DFT results

crystal	symmetry	system	functional	remark	result
Ba2Ag3In	Cm	-	DFT-r2SCAN	-	density of states within about 0.2 eV of the Fermi energy 0.585 states/eV per atom; isotropically averaged Drude plasma energy 2.163 eV; bulk resistivity × MFP, directional mean 45.01 10⁻¹⁶ Ω m²
InLa2Si	P4/mmm	on the lattice of La2InGa	v2-sregTM	-	density of states within about 0.2 eV of the Fermi energy 0.956 states/eV per atom
Ti5Cd	P-6m2	at 10 GPa	DFT-PBEsol	-	density of states within about 0.2 eV of the Fermi energy 0.904 states/eV per atom
AuPtRhMg	Pmmm	-	DFT-PBEsol	-	density of states within about 0.2 eV of the Fermi energy 0.989 states/eV per atom; mean magnitude of the group velocity on the Fermi surface 3.693 10⁵ m/s; VRH shear modulus G 67.90 GPa; Hill-averaged Young's modulus 181.0 GPa; Poisson's ratio νH in the Hill approximation 0.333; isotropic aggregate VP 4.371 km s⁻¹
TiVCN	R3m	at 7.5 GPa	WC	-	density of states within about 0.2 eV of the Fermi energy 0.408 states/eV per atom; mean magnitude of the group velocity on the Fermi surface 4.392 10⁵ m/s
Pd2Co5Mn	I4/mmm	-	DFT-r2SCAN	-	density of states within about 0.2 eV of the Fermi energy 0.529 states/eV per atom; DOS spin polarization near EF -49.57 %; largest on-site spin moment 3.782 Bohr magnetons
WTa4	R-3m	-1.5% uniaxial strain along [11-20]	AM05	-	density of states within about 0.2 eV of the Fermi energy 1.075 states/eV per atom
FeNb2	P-3m1	-	MS2	-	density of states within about 0.2 eV of the Fermi energy 0.488 states/eV per atom
Sr2PtPd3	R-3m	+1.6% biaxial strain in the (10-10) plane	LDA (VWN)	-	density of states within about 0.2 eV of the Fermi energy 0.567 states/eV per atom
W3ZrGe2	I4mm	-	r2SCAN+SOC	-	density of states within about 0.2 eV of the Fermi energy 0.359 states/eV per atom
AlV2	Cmcm	-	optB86b-vdW	-	density of states within about 0.2 eV of the Fermi energy 0.908 states/eV per atom
CSi3	P-6m2	-	DFT-HSE06	-	density of states within about 0.2 eV of the Fermi energy 0.097 states/eV per atom
Mo2W	P4/mmm	-	DFT-PBEsol	-	density of states within about 0.2 eV of the Fermi energy 0.542 states/eV per atom; isotropically averaged Drude plasma energy 7.950 eV; unscreened plasma energy in the basal plane 7.970 eV; c-axis unscreened plasma energy 7.910 eV; bulk resistivity × MFP, directional mean 6.662 10⁻¹⁶ Ω m²; ρ0λ within the basal plane 6.716 10⁻¹⁶ Ω m²
SnCuNi2	I4/mmm	-	DFT-HSE06	doubtful: it relaxed to a cell whose proportions differ from the given one's by over 8%	density of states within about 0.2 eV of the Fermi energy 0.406 states/eV per atom; mean magnitude of the group velocity on the Fermi surface 8.143 10⁵ m/s
CoZrMg	Cmcm	at 3 GPa	DFT (LDA)	-	density of states within about 0.2 eV of the Fermi energy 0.618 states/eV per atom
Hf2SiP3	P-4m2	-	WC	-	density of states within about 0.2 eV of the Fermi energy 0.257 states/eV per atom
AlAu4Hf	Cmmm	-	PBEsol+SOC	-	density of states within about 0.2 eV of the Fermi energy 0.147 states/eV per atom
TaNbWSi6	P2	-	BEEF-vdW	-	density of states within about 0.2 eV of the Fermi energy 0.297 states/eV per atom
GaZnHfMg	Pmmm	+1.5% biaxial strain in the (010) plane	DFT (LDA)	-	density of states within about 0.2 eV of the Fermi energy 0.347 states/eV per atom; mean magnitude of the group velocity on the Fermi surface 6.076 10⁵ m/s
Si3CGe2	I-4m2	-	r2SCAN-L	-	density of states within about 0.2 eV of the Fermi energy 0.041 states/eV per atom
HfCu	P4/nmm	-	DFT-HSE06	-	density of states within about 0.2 eV of the Fermi energy 0.445 states/eV per atom; mean magnitude of the group velocity on the Fermi surface 5.238 10⁵ m/s; VRH shear modulus G 60.19 GPa; Hill-averaged Young's modulus 155.8 GPa; single-crystal elastic constant C11 191.3 GPa; single-crystal elastic constant C12 79.47 GPa
PtSiP2	P-4m2	on the lattice of NiSiP2	DFT-r2SCAN	-	density of states within about 0.2 eV of the Fermi energy 0.265 states/eV per atom; mean magnitude of the group velocity on the Fermi surface 6.333 10⁵ m/s; isotropically averaged Drude plasma energy 4.382 eV; unscreened plasma energy in the basal plane 4.728 eV; c-axis unscreened plasma energy 3.592 eV; bulk resistivity × MFP, directional mean 18.42 10⁻¹⁶ Ω m²
L21 SnPd2Hf	-	-	optB86b-vdW	-	density of states within about 0.2 eV of the Fermi energy 0.410 states/eV per atom; mean magnitude of the group velocity on the Fermi surface 5.248 10⁵ m/s; single-crystal elastic constant C11 156.3 GPa; single-crystal elastic constant C12 161.8 GPa; single-crystal elastic constant C44 68.47 GPa
Mn	R-3m	at 5 GPa	DFT-PBEsol	-	density of states within about 0.2 eV of the Fermi energy 1.358 states/eV per atom; mean magnitude of the group velocity on the Fermi surface 3.005 10⁵ m/s